CsBrF in I4/mmm
functional: HSE06
unit-cell edge length a: 4.355 Å
unit-cell edge length c: 20.08 Å
D_calc: 4.044 g/cc
average distance from each atom to its closest neighbor: 2.595 Å
Cs–neighbour distance averaged over the 5 closest atoms: 3.058 Å

Ta2Si in Pnma
functional: r2SCAN
unit-cell edge length a: 6.721 Å
lattice constant b: 3.493 Å
unit-cell edge length c: 8.298 Å

A15 Nb3Si in Pm-3n, Pd substituting for Si, 1 in 8
functional: r2SCAN
unit-cell edge length a: 5.110 Å
average distance from the impurity site to the 12 nearest atoms: 2.908 Å
relative change in mean atomic volume: 0.731 %

HfNiAl5 in P4/mmm
functional: r2SCAN
unit-cell edge length a: 4.098 Å
unit-cell edge length c: 6.634 Å

Mn2PtGe in P4/mmm, zinc atom occupying a germanium lattice site, 1/8 substitution
functional: r2SCAN
unit-cell edge length a: 3.924 Å
unit-cell edge length c: 3.845 Å
average distance from the impurity site to the 12 nearest atoms: 2.743 Å
relative change in mean atomic volume: -0.908 %

MgTiNb2O8 in C2, tantalum atom occupying a niobium lattice site (8-fold site), 1/4 substitution
functional: r2SCAN
unit-cell edge length a: 6.573 Å
lattice constant b: 10.60 Å
unit-cell edge length c: 4.848 Å
average distance from the impurity site to the 8 nearest atoms: 2.131 Å
relative change in mean atomic volume: -0.415 %

Hf3Ta2NbC6 in Pmm2
functional: r2SCAN
unit-cell edge length a: 3.213 Å
lattice constant b: 4.549 Å
unit-cell edge length c: 9.645 Å

Mn2VPO7 in Cm
functional: HSE06
unit-cell edge length a: 6.730 Å
lattice constant b: 8.647 Å
unit-cell edge length c: 4.747 Å

In3Ga5N4As4 in P3m1, zinc atom occupying a gallium lattice site (site 2 of 5), dopant: Zn, 20%
functional: r2SCAN
unit-cell edge length a: 3.654 Å
unit-cell edge length c: 25.28 Å
average distance from the impurity site to the 3 nearest atoms: 2.153 Å
relative change in mean atomic volume: -0.697 %

α-Sr2VO4 in I4/mmm, Co substituting for V, 1 in 5
functional: r2SCAN
remark: doubtful: the run may have ended in a false, metastable or unconverged electronic or spin state
unit-cell edge length a: 3.820 Å
unit-cell edge length c: 12.60 Å
average distance from the impurity site to the 6 nearest atoms: 2.010 Å
relative change in mean atomic volume: 0.497 %

Y2Pt2Ga3 in P-1
functional: r2SCAN
unit-cell edge length a: 4.296 Å
lattice constant b: 5.492 Å
unit-cell edge length c: 6.660 Å
D_calc: 9.729 g/cc
average distance from each atom to its closest neighbor: 2.714 Å
Ga–neighbour distance averaged over the 6 closest atoms: 2.712 Å

AgC4N3 in Ima2, germanium atom occupying a carbon lattice site (site 3 of 3), 1/32 substitution
functional: r²SCAN+D3(BJ)
unit-cell edge length a: 7.942 Å
lattice constant b: 9.648 Å
unit-cell edge length c: 6.299 Å
mean nearest-neighbor distance dNN of the dopant site: 1.693 Å
relative change in mean atomic volume: 0.577 %